crystal & symmetry & system & theory & remark & result \\
\hline
Se-doped InP (F-43m, 3.1×10²⁰ cm⁻³, 1.56% of P sites substituted) & - & ordered neutral dopants, r2SCAN+rVV10 lattice parameters of the pristine host, spin-orbit coupling neglected & LAK on r2SCAN geometries & not checked against measurements & height of the Fermi level above the conduction band bottom for rigid-band doping of the pure crystal to the same free-electron density 0.729 eV; rigid-band DOS at EF of the host at the same n-type carrier concentration 2.4e+21 per eV per cm³ \\
alpha-quartz SiO2 & P3221 & B on Si's site next to interstitial Na, charge +1, C1 symmetry, local vibrational mode: the 3rd highest of 4, in a phonon gap & PBEsol at r2SCAN's lattice & its lab check passed, but had no case like this & ν_harm 900 cm^-1 \\
OH-terminated m-HfO2(-111) (terminal OH: 2.3 nm⁻², bridging OH: 2.3 nm⁻²) & - & surface O atom (bonded to 2 H and Hf; donating an H bond to O; 0.1 Å above the adsorbate-free surface's top heavy atom) beside intact adsorbed ZrCl4, at a coverage of 0.76/nm² & PBEsol ΔSCF on r2SCAN+rVV10 geometries & its lab check passed, but had no case like this; at best metastable, as a reacted form is lower; a bond of the surface opens & O 1s BE (vs. E_vac of the adsorbate-free surface, one-point calibration to experiment) 538.73 eV; O 1s relative binding energy (substrate line set to zero) 3.38 eV \\
(Ca, Ti)-codoped GaN in the rocksalt structure (12.5% and 12.5% of cation sites, respectively) & - & zero stress, one Ga36Ca6Ti6N48 special quasirandom structure (SQS) & GGA-PBEsol & the same calculation in r2SCAN+rVV10 missed its lab check & relative energy with respect to the wurtzite phase 470.8 meV per formula unit \\
clean Si(100)-p(2×2) with buckled dimers & - & surface Si atom (bonded to 3 Si, and to Br and Ti of the adsorbate; 0.6 Å below the adsorbate-free surface's top heavy atom; one of 2 alike) beside reacted TiBr4 (split into Br3Ti (on Si) and Br (on Si)), at a coverage of 0.85/nm² & PBEsol ΔSCF on r2SCAN+rVV10 geometries & its lab check passed, but had no case like this; other products may be lower & Si 2p3/2 BE (vs. E_vac of the adsorbate-free surface, one-point calibration to experiment) 105.05 eV; Si 2p3/2 relative binding energy (substrate line set to zero) 0.71 eV \\
amorphous InGaZnO4 with a low mass density of 5.53 g cm⁻³ & - & O atom (bonded to 1 In and 2 Ga at 1.84 to 2.15 Å), no defects, quench #4 & LAK on r2SCAN geometries & such values missed their lab check; a learned potential made the glass & ¹⁷O quadrupole coupling C_Q (eQV_zz/h) 4.86 MHz \\
gas-phase reaction ZrCl2(NH2)2 → ZrCl(NH2)2 + Cl & - & - & a collision-limit estimate on ωB97M(2)//PBE0-D3(BJ) & not checked against measurements & upper bound on log10(k∞/s⁻¹) at 200 °C -37.7; upper bound on log10(k∞/s⁻¹) at 300 °C -28.2; upper bound on log10(k∞/s⁻¹) at 400 °C -21.6 \\
bare Ir(111) & - & surface Ir atom (bonded to 9 Ir, and to O of the adsorbate; 0.1 Å above the adsorbate-free surface's top heavy atom) beside reacted HCHO (split into CHO (on Ir) and H (on Ir)), coverage 0.98 per nm² & r2SCAN+rVV10 & other products may be lower & shortest Ir–Ir bond 2.68 Å; d_max(Ir–Ir) 2.78 Å; Ir–O bond length to the adsorbate 2.14 Å \\
3C-SiC & - & Ba_{C} & HSE & - & free-to-bound emission linewidth at room temperature (electron capture in charge state +3) 0.31 eV \\
an antiparallel bilayer of ZrS2 on H-MoTe2 in AbA AcB stacking & - & sites lettered from the bottom, anions in capitals, strained to a common lattice & optB86b-vdW & not checked against measurements; rough, as the gap is nearly or fully closed & electrostatic potential of the top vacuum region relative to the bottom one -468.5 mV \\
gaseous Si(vinyl)⁻ & - & triplet, anion of: vinylsilicon & B2GP-PLYP-D3(BJ)//ωB97X-D3(BJ) & the singlet is spin-contaminated, so the true gap is probably about twice this & relative electronic energy of the singlet (triplet = 0) 0.19 eV \\
ordered Hf0.5Zr0.5O2 & Pc & Ga_{Hf}, total magnetic moment 1 μB for q = 0 and 0 μB for q = -1 & r²SCAN & the same atoms are lower as another defect; the host also self-traps holes; from an extrapolated curve; such barriers missed their lab check, and real ones can be far lower & classical barrier for hole capture at charge state -1 (configuration-coordinate diagram) 0.11 eV; activation barrier for capture of a hole at charge -1, Marcus model 0.14 eV \\